Computed values

GFN1-xTB (tight binding) gives monoclinic Al7InGa2P10 in Pm a volume of 22 Å³ per atom.
PBE+D3(BJ) predicts that rhombohedral BiSbSeTe2 in R3m has a computed widest gap near the Fermi level of 0.204 eV and a computed gap between filled and empty levels of 0.204 eV.
PW91 predicts that rhombohedral InGaNSb in R3m has a lowest optical phonon at the zone centre (negative if imaginary) of 57.98 cm⁻¹.
GFN1-xTB (tight binding) gives Ga4AsP3 in P-43m a shear modulus (Hill average) of 34.61 GPa, a Young's modulus (Hill average) of 88.44 GPa, a highest zone-centre vibration of the computed cell of 307.6 cm⁻¹, an energy of mixing from GaAs and GaP in the F-43m structure of -15.86 meV/atom, a Poisson's ratio (Hill average) of 0.278 and a Vickers hardness (empirical estimate) of 5.227 GPa.
LDA predicts that a (110) film of tin (Sn) (~10 Å thick) has a density of states within about 0.2 eV of the Fermi level of 0.554 states/eV per atom.
r2SCAN predicts that Zn substituting for Al in AlGaAs2 in P4/mmm (1 in 8) has a density of states within about 0.4 eV of the Fermi level of 0.468 states/eV per atom.
PBE predicts that gallium-site cadmium in rhombohedral gallium phosphide (GaP) in R3m (doped at 1 in 16, biaxially strained by +1.6% in the (111) plane) has a lattice constant a of 3.954 Å, a lattice constant c of 9.522 Å, a mean distance from the doped site to its 4 nearest neighbours of 2.536 Å and a change in volume per atom of 0.522 %.
PBEsol gives a (1 0 0)-oriented monoclinic Pb6S3Se2Te surface in C2/m (t_film = 12.8 Å) a surface energy of 0.4 J/m².
PBEsol predicts that a neutral lithium monovacancy (next to 6 Li, 3 N and 1 O) in rhombohedral Li16Nb2N8O in R-3 (27-atom cell, μi = μi(pure element)) (remark: doubtful: it includes the strain energy of another functional's geometry) has a formation energy of 2.7 eV.
HSE06 gives a neutral phosphorus monovacancy (site 1 of 5) in monoclinic In2GaAl2P5 in Cm (30 atoms/cell) (remark: doubtful) a computed widest gap near the Fermi level of 0.590 eV, a net spin moment of the cell of 0.500 μB and a largest spin moment on one atom of 0.046 μB.
r2SCAN gives Li2MgBi in P4/mmm an elastic constant C33 of 62.00 GPa, an elastic constant C44 of 24.22 GPa, a Poisson's ratio (Hill average) of 0.160, a longitudinal speed of sound in a polycrystal of 3.823 km/s, a transverse speed of sound in a polycrystal of 2.432 km/s and an elastic Debye temperature of 288.8 K.
LDA gives orthorhombic Sn3Ge2C3 in Cmm2 a formation energy of 0.8 eV per atom.